Calculated properties

According to optB86b-vdW on r2SCAN geometries, Zn in solid solution in tantalum monocarbide (Fm3̄m) (chemical potentials bounded by the elemental phases or spontaneous vacancy formation, competing compounds not considered) (remark: not checked against measurements) has a Ta-rich equilibrium activation enthalpy of interstitial diffusion, with its most stable site as the zero of energy of 7.47 eV and a C-rich equilibrium activation enthalpy of interstitial diffusion, with its most stable site as the zero of energy of 8.07 eV. According to optB86b-vdW on r2SCAN geometries, dissolved Mo in ZrN (Fm-3m) (rich limits set by the pure elements or spontaneous vacancies, ignoring other compounds) (remark: not checked against measurements) has a Zr-rich equilibrium activation enthalpy of interstitial diffusion, with its most stable site as the zero of energy of 8.34 eV and a N-rich equilibrium activation enthalpy of interstitial diffusion, with its most stable site as the zero of energy of 11.16 eV. According to RPBE on r2SCAN geometries, Ga in solid solution in nickel monosilicide (Pnma) (chemical potentials bounded by the elemental phases or spontaneous vacancy formation, competing compounds not considered) (remark: not checked against measurements) has a Ni-rich equilibrium activation enthalpy of interstitial diffusion, with its most stable site as the zero of energy of 4.58 eV and a Si-rich equilibrium activation enthalpy of interstitial diffusion, with its most stable site as the zero of energy of 3.65 eV. At the PBEsol on r2SCAN geometries level, Co in solid solution in niobium metal (Im3̄m) (remark: the same calculation in r2SCAN missed its lab check) shows an equilibrium interstitial diffusion activation energy Q, measured from its lowest-energy site of 2.20 eV. At the PBEsol on r2SCAN geometries level, Ta in solid solution in dititanium nitride (P4₂/mnm) (chemical potentials bounded by the elemental phases or spontaneous vacancy formation, competing compounds not considered) (remark: not checked against measurements) shows a Ti-rich equilibrium activation enthalpy of interstitial diffusion, with its most stable site as the zero of energy of 6.32 eV and a N-rich equilibrium activation enthalpy of interstitial diffusion, with its most stable site as the zero of energy of 8.53 eV. At the r2SCAN level, dissolved Al in V2N (P-31m) (rich limits set by the pure elements or spontaneous vacancies, ignoring other compounds) (remark: not checked against measurements) shows a V-rich equilibrium activation enthalpy of interstitial diffusion, with its most stable site as the zero of energy of 5.71 eV and a N-rich equilibrium activation enthalpy of interstitial diffusion, with its most stable site as the zero of energy of 7.35 eV. At the optB86b-vdW on r2SCAN geometries level, Cu in solid solution in tungsten semicarbide (P3̄1m) (chemical potentials bounded by the elemental phases or spontaneous vacancy formation, competing compounds not considered) (remark: not checked against measurements) shows a W-rich equilibrium activation enthalpy of interstitial diffusion, with its most stable site as the zero of energy of 3.84 eV and a C-rich equilibrium activation enthalpy of interstitial diffusion, with its most stable site as the zero of energy of 3.91 eV. According to r2SCAN, Al in solid solution in iridium dioxide (P4₂/mnm) (chemical potentials bounded by the elemental phases or spontaneous vacancy formation, competing compounds not considered) (remark: not checked against measurements) has an Ir-rich equilibrium activation enthalpy of interstitial diffusion, with its most stable site as the zero of energy of 4.73 eV and an O-rich equilibrium activation enthalpy of interstitial diffusion, with its most stable site as the zero of energy of 7.59 eV. At the optB86b-vdW on r2SCAN geometries level, Mo in solid solution in zirconium boride (P6/mmm) (chemical potentials bounded by the elemental phases or spontaneous vacancy formation, competing compounds not considered) (remark: not checked against measurements; may not be converged with the cell's size; this route is in doubt) shows a Zr-rich equilibrium activation enthalpy of interstitial diffusion, with its most stable site as the zero of energy of 11.16 eV and a B-rich equilibrium activation enthalpy of interstitial diffusion, with its most stable site as the zero of energy of 14.32 eV. According to optB86b-vdW on r2SCAN geometries, Na in solid solution in pentatitanium trisilicide (P6₃/mcm) (chemical potentials bounded by the elemental phases or spontaneous vacancy formation, competing compounds not considered) (remark: not checked against measurements) has a Ti-rich equilibrium activation enthalpy of interstitial diffusion, with its most stable site as the zero of energy of 1.36 eV and a Si-rich equilibrium activation enthalpy of interstitial diffusion, with its most stable site as the zero of energy of 2.60 eV. At the PBEsol on r2SCAN geometries level, dissolved Co in TiC (Fm-3m) (rich limits set by the pure elements or spontaneous vacancies, ignoring other compounds) (remark: not checked against measurements) shows a Ti-rich equilibrium activation enthalpy of interstitial diffusion, with its most stable site as the zero of energy of 3.44 eV and a C-rich equilibrium activation enthalpy of interstitial diffusion, with its most stable site as the zero of energy of 4.11 eV. According to optB86b-vdW on r2SCAN geometries, Ru in solid solution in niobium mononitride (P6̄m2) (chemical potentials bounded by the elemental phases or spontaneous vacancy formation, competing compounds not considered) (remark: not checked against measurements) has a Nb-rich equilibrium activation enthalpy of interstitial diffusion, with its most stable site as the zero of energy of 8.22 eV and a N-rich equilibrium activation enthalpy of interstitial diffusion, with its most stable site as the zero of energy of 10.89 eV. At the RPBE on r2SCAN geometries level, Mo in solid solution in hafnium mononitride (Fm3̄m) (chemical potentials bounded by the elemental phases or spontaneous vacancy formation, competing compounds not considered) (remark: not checked against measurements) shows a Hf-rich equilibrium activation enthalpy of interstitial diffusion, with its most stable site as the zero of energy of 9.16 eV and a N-rich equilibrium activation enthalpy of interstitial diffusion, with its most stable site as the zero of energy of 9.93 eV. At the r2SCAN level, Co in solid solution in Ta₄N₅ (I4/m) (chemical potentials bounded by the elemental phases or spontaneous vacancy formation, competing compounds not considered) (remark: not checked against measurements; this route is in doubt) shows a Ta-rich equilibrium activation enthalpy of interstitial diffusion, with its most stable site as the zero of energy of 5.21 eV and a N-rich equilibrium activation enthalpy of interstitial diffusion, with its most stable site as the zero of energy of 5.95 eV. According to PBEsol on r2SCAN geometries, dissolved Ag in TiN (Fm-3m) (rich limits set by the pure elements or spontaneous vacancies, ignoring other compounds) (remark: not checked against measurements) has a Ti-rich equilibrium activation enthalpy of interstitial diffusion, with its most stable site as the zero of energy of 7.33 eV and a N-rich equilibrium activation enthalpy of interstitial diffusion, with its most stable site as the zero of energy of 9.87 eV. At the optB86b-vdW on r2SCAN geometries level, dissolved Cu in MoC (P-6m2) (rich limits set by the pure elements or spontaneous vacancies, ignoring other compounds) (remark: not checked against measurements) shows a Mo-rich equilibrium activation enthalpy of interstitial diffusion, with its most stable site as the zero of energy of 4.35 eV and a C-rich equilibrium activation enthalpy of interstitial diffusion, with its most stable site as the zero of energy of 4.80 eV. According to RPBE on r2SCAN geometries, Ag in solid solution in tungsten mononitride (Pm3̄m) (chemical potentials bounded by the elemental phases or spontaneous vacancy formation, competing compounds not considered) (remark: not checked against measurements) has a W-rich equilibrium activation enthalpy of interstitial diffusion, with its most stable site as the zero of energy of 4.31 eV and a N-rich equilibrium activation enthalpy of interstitial diffusion, with its most stable site as the zero of energy of 4.73 eV. At the r2SCAN level, Al in solid solution in molybdenum monophosphide (P6̄m2) (chemical potentials bounded by the elemental phases or spontaneous vacancy formation, competing compounds not considered) (remark: not checked against measurements) shows a Mo-rich equilibrium activation enthalpy of interstitial diffusion, with its most stable site as the zero of energy of 5.57 eV and a P-rich equilibrium activation enthalpy of interstitial diffusion, with its most stable site as the zero of energy of 5.01 eV. At the optB86b-vdW on r2SCAN geometries level, Ni in solid solution in dimolybdenum nitride (I4₁/amd) (chemical potentials bounded by the elemental phases or spontaneous vacancy formation, competing compounds not considered) (remark: not checked against measurements; the host's order may not be its lowest; the perfect host can distort, which makes this less sure; a lower, rearranged form of the interstitial may be missing; this route is in doubt) shows a Mo-rich equilibrium activation enthalpy of interstitial diffusion, with its most stable site as the zero of energy of 4.28 eV and a N-rich equilibrium activation enthalpy of interstitial diffusion, with its most stable site as the zero of energy of 4.54 eV. At the optB86b-vdW on r2SCAN geometries level, dissolved Li in Ta2N (P-31m) (rich limits set by the pure elements or spontaneous vacancies, ignoring other compounds) (remark: not checked against measurements) shows a Ta-rich equilibrium activation enthalpy of interstitial diffusion, with its most stable site as the zero of energy of 4.62 eV and a N-rich equilibrium activation enthalpy of interstitial diffusion, with its most stable site as the zero of energy of 6.16 eV. At the PBEsol on r2SCAN geometries level, Ag in solid solution in tungsten monocarbide (P6̄m2) (chemical potentials bounded by the elemental phases or spontaneous vacancy formation, competing compounds not considered) (remark: not checked against measurements) shows a W-rich equilibrium activation enthalpy of interstitial diffusion, with its most stable site as the zero of energy of 9.37 eV and a C-rich equilibrium activation enthalpy of interstitial diffusion, with its most stable site as the zero of energy of 9.86 eV. According to RPBE on r2SCAN geometries, dissolved Co in VN (P-6m2) (rich limits set by the pure elements or spontaneous vacancies, ignoring other compounds) (remark: not checked against measurements) has a V-rich equilibrium activation enthalpy of interstitial diffusion, with its most stable site as the zero of energy of 6.16 eV and a N-rich equilibrium activation enthalpy of interstitial diffusion, with its most stable site as the zero of energy of 8.10 eV. According to RPBE on r2SCAN geometries, Cu in solid solution in niobium subnitride (P3̄1m) (chemical potentials bounded by the elemental phases or spontaneous vacancy formation, competing compounds not considered) (remark: not checked against measurements) has a Nb-rich equilibrium activation enthalpy of interstitial diffusion, with its most stable site as the zero of energy of 2.99 eV and a N-rich equilibrium activation enthalpy of interstitial diffusion, with its most stable site as the zero of energy of 4.21 eV. According to r2SCAN, Mo in solid solution in tantalum mononitride (P6̄m2) (chemical potentials bounded by the elemental phases or spontaneous vacancy formation, competing compounds not considered) (remark: not checked against measurements; a lower, disordered structure isn't counted; this route is in doubt) has a Ta-rich equilibrium activation enthalpy of interstitial diffusion, with its most stable site as the zero of energy of 14.45 eV and a N-rich equilibrium activation enthalpy of interstitial diffusion, with its most stable site as the zero of energy of 17.10 eV. According to optB86b-vdW on r2SCAN geometries, Cu in solid solution in titanium diboride (P6/mmm) (chemical potentials bounded by the elemental phases or spontaneous vacancy formation, competing compounds not considered) (remark: not checked against measurements; may not be converged with the cell's size; this route is in doubt) has a Ti-rich equilibrium activation enthalpy of interstitial diffusion, with its most stable site as the zero of energy of 6.92 eV and a B-rich equilibrium activation enthalpy of interstitial diffusion, with its most stable site as the zero of energy of 7.10 eV. According to RPBE on r2SCAN geometries, Cu in solid solution in ditantalum carbide (P3̄m1) (chemical potentials bounded by the elemental phases or spontaneous vacancy formation, competing compounds not considered) (remark: not checked against measurements) has a Ta-rich equilibrium activation enthalpy of interstitial diffusion, with its most stable site as the zero of energy of 4.04 eV and a C-rich equilibrium activation enthalpy of interstitial diffusion, with its most stable site as the zero of energy of 5.03 eV. At the RPBE on r2SCAN geometries level, Mg in solid solution in tantalum disilicide (P6₂22) (chemical potentials bounded by the elemental phases or spontaneous vacancy formation, competing compounds not considered) (remark: not checked against measurements) shows a Ta-rich equilibrium activation enthalpy of interstitial diffusion, with its most stable site as the zero of energy of 5.54 eV and a Si-rich equilibrium activation enthalpy of interstitial diffusion, with its most stable site as the zero of energy of 4.90 eV. According to optB86b-vdW on r2SCAN geometries, Co in solid solution in Nb₄N₃ (I4/mmm) (chemical potentials bounded by the elemental phases or spontaneous vacancy formation, competing compounds not considered) (remark: not checked against measurements) has a Nb-rich equilibrium activation enthalpy of interstitial diffusion, with its most stable site as the zero of energy of 3.83 eV and a N-rich equilibrium activation enthalpy of interstitial diffusion, with its most stable site as the zero of energy of 5.41 eV. At the PBEsol on r2SCAN geometries level, Ni in solid solution in molybdenum hemicarbide (Pbcn) (chemical potentials bounded by the elemental phases or spontaneous vacancy formation, competing compounds not considered) (remark: not checked against measurements) shows a Mo-rich equilibrium activation enthalpy of interstitial diffusion, with its most stable site as the zero of energy of 3.52 eV and a C-rich equilibrium activation enthalpy of interstitial diffusion, with its most stable site as the zero of energy of 3.82 eV. At the RPBE on r2SCAN geometries level, Mg in solid solution in cobalt disilicide (Fm3̄m) (chemical potentials bounded by the elemental phases or spontaneous vacancy formation, competing compounds not considered) (remark: not checked against measurements) shows a Co-rich equilibrium activation enthalpy of interstitial diffusion, with its most stable site as the zero of energy of 3.03 eV and a Si-rich equilibrium activation enthalpy of interstitial diffusion, with its most stable site as the zero of energy of 2.41 eV.